Simulation summary

Compound; Symmetry; Case; Theory; Result
Sc4O4N; No. 166; -; r2SCAN meta-GGA; "area-averaged γ of the equilibrium crystal shape (ECS) 0.60 J/m²; percentage area of the main crystallographic form in the equilibrium habit 69 %; Wulff shape flatness 4.11; crystal elongation from the Wulff construction 1; degree of sphericity of the equilibrium crystal habit 0.64; ΔEf (5 nm particle) -3.193 eV per atom"
Cd3Al7B12; P3m1; face: (1 0 15); r2SCAN meta-GGA; "area-averaged γ of the equilibrium crystal shape (ECS) 0.61 J/m²; percentage area of the main crystallographic form in the equilibrium habit 69 %; Wulff shape flatness 5.19; crystal elongation from the Wulff construction 1; ΔEf (5 nm particle) 0.060 eV per atom"
CsSnGeSiP3; No. 12; -; r2SCAN+rVV10; "area-averaged γ of the equilibrium crystal shape (ECS) 0.32 J/m²; percentage area of the main crystallographic form in the equilibrium habit 38 %; Wulff shape flatness 1.22; crystal elongation from the Wulff construction 2.06; degree of sphericity of the equilibrium crystal habit 0.82; ΔEf (5 nm particle) -0.225 eV per atom"
bismuth(III) arsenate; No. 11; -; r2SCAN meta-GGA; "area-averaged γ of the equilibrium crystal shape (ECS) 0.45 J/m²; percentage area of the main crystallographic form in the equilibrium habit 32 %; Wulff shape flatness 1.21; crystal elongation from the Wulff construction 1.27; degree of sphericity of the equilibrium crystal habit 0.85; ΔEf (5 nm particle) -1.362 eV per atom"
LiV3N4; No. 194; -; r2SCAN meta-GGA; "area-averaged γ of the equilibrium crystal shape (ECS) 1.73 J/m²; percentage area of the main crystallographic form in the equilibrium habit 67 %; Wulff shape flatness 1.36; crystal elongation from the Wulff construction 1; degree of sphericity of the equilibrium crystal habit 0.89; ΔEf (5 nm particle) -0.976 eV per atom"
Y6Ge5Te; Cmcm; -; r2SCAN meta-GGA; "area-averaged γ of the equilibrium crystal shape (ECS) 0.41 J/m²; percentage area of the main crystallographic form in the equilibrium habit 69 %; Wulff shape flatness 4.38; crystal elongation from the Wulff construction 1.12; degree of sphericity of the equilibrium crystal habit 0.63; ΔEf (5 nm particle) -0.956 eV per atom"
Ba4Zr4Al14Te; No. 10; -; DFT (PBEsol); "area-averaged γ of the equilibrium crystal shape (ECS) 0.59 J/m²; percentage area of the main crystallographic form in the equilibrium habit 55 %; Wulff shape flatness 2.6; crystal elongation from the Wulff construction 1.03; degree of sphericity of the equilibrium crystal habit 0.78; ΔEf (5 nm particle) -0.275 eV per atom"
LiYb2YSeS3; Pnma; -; r2SCAN meta-GGA; "area-averaged γ of the equilibrium crystal shape (ECS) 0.55 J/m²; percentage area of the main crystallographic form in the equilibrium habit 68 %; Wulff shape flatness 1; crystal elongation from the Wulff construction 1.05; degree of sphericity of the equilibrium crystal habit 0.81; ΔEf (5 nm particle) -2.126 eV per atom"